1. ordered Sc₅As₁.₅P₁.₅ in P6̄2m, no. 189: r2SCAN Néel temperature TN 54 K, MFA critical temperature Tc 143 K, spin-wave bandwidth 280 meV
2. LiBaVF6 in C2: r2SCAN with spin–orbit coupling MAE per unit volume 0.016 MJ/m³, MAE 0.013 meV per magnetic atom
3. AgF₆IrNi in P3̄1c, no. 163: r2SCAN+U main component Vzz of the EFG tensor at Ir -3.50 ×10²¹ V/m², Ir-site field-gradient asymmetry parameter 0.00, Ir quadrupolar coupling magnitude 69.0 MHz, highest zero-field quadrupole resonance frequency of the Ir nuclei 34.5 MHz
4. amorphous InGaZnO4, Se on Ga's site: HSE06 (remark: this method failed its lab check; a learned potential made the glass) σ[ε(+3/+2)] over sites, level referenced to the VBM 0.41 eV, σ[ε(+3/+1)] over sites, level referenced to the VBM 0.24 eV
5. O₆PdSr₃Zn in R3̄c, no. 167, O monovacancy (V_{O}): r2SCAN with HSE06 band edges (1−/2−) thermodynamic transition level above the valence band edge 3.15 eV, (1−/2−) thermodynamic transition level below the conduction band edge 0.68 eV
6. ordered In₀.₇₅Al₀.₂₅Sb in I4̄2m, no. 121, Sb-on-Al antisite defect (Sb_{Al}): DD-RSH-CAM (2+/1+) thermodynamic transition level above the valence band edge 0.46 eV, (2+/1+) thermodynamic transition level below the conduction band edge 0.45 eV, (1+/0) thermodynamic transition level above the valence band edge 0.70 eV, (1+/0) thermodynamic transition level below the conduction band edge 0.21 eV
7. Ba2AgAl in R3m: r2SCAN+rVV10 main component Vzz of the EFG tensor at Ag 16.3 ×10²¹ V/m², Ag-site field-gradient asymmetry parameter 0.00, main component Vzz of the EFG tensor at Al 2.07 ×10²¹ V/m², Al-site field-gradient asymmetry parameter 0.00, Al quadrupolar coupling magnitude 7.35 MHz, highest zero-field quadrupole resonance frequency of the Al nuclei 2.21 MHz
8. WMoS4 in P-3m1, electrons: HSE06 with spin–orbit coupling peak τ-scaled power factor σS²/τ at 300 K under the constraint abs(S) ≥ 100 μV K⁻¹ 12 ×10¹⁰ W/(m K² s)
9. AlInAs₂ (001) [zincblende (100)] grown on BiOF (001): r2SCAN+rVV10 with HSE06 band edges (remark: this method missed its lab check) barrier height for electrons going from the substrate to the film 0.59 eV
10. AgBaFS in P4/nmm, no. 129, Ni dopant on an Ag site (Ni_{Ag}), in the growth that favours it most: r2SCAN with HSE06 band edges (remark: further charges may be stable) E_form at the VBM (q = +3) 0.00 eV
11. CoMoTaTi in P4mm, no. 99: r2SCAN with spin–orbit coupling MAE per unit volume 0.60 MJ/m³, MAE 0.23 meV per magnetic atom
12. BiCuSe₃Sr in P2₁/m, no. 11: r2SCAN with spin–orbit coupling (remark: The undoped crystal's own electrons and holes change the coefficient by 10 μV/K or more up to 10¹⁸ per cm³ at 300 K, up to 10¹⁹ at 600 K and up to 10²⁰ at 900 K, and the second set's often at heavier doping and lower temperature too. Those values, of which some even have their sign reversed, hang on the gap, and on giving electrons and holes the same relaxation time. r2SCAN usually makes a gap too narrow. HSE06 gives these bands a gap of 0.93 eV) S (undoped, third-best conducting axis, 300 K) -93 μV K⁻¹
13. anatase (titanium(IV) oxide), Mo dopant on a Ti site (Mo_{Ti}), in the growth that favours it most: r2SCAN with HSE06 band edges (remark: further charges may be stable) E_form at the VBM (q = 0) 0.74 eV
14. I4mm Pb2ZrTiO6(110) [perovskite (100)] on Pa-3 PtP2(100): r2SCAN+rVV10 with HSE06 band edges (remark: this method missed its lab check) barrier height for electrons going from the substrate to the film -0.56 eV
15. IrNi₂Pt₃ in Cmmm, no. 65: r2SCAN with spin–orbit coupling MAE per unit volume 0.10 MJ/m³, MAE 0.026 meV per magnetic atom
16. Al₆AuSr in P4/mmm, no. 123, Mössbauer hyperfine parameters of 197Au: r2SCAN Au Mössbauer ΔEQ 0.28 mm/s, main component Vzz of the EFG tensor at Au 2.66 ×10²¹ V/m², Au-site field-gradient asymmetry parameter 0.00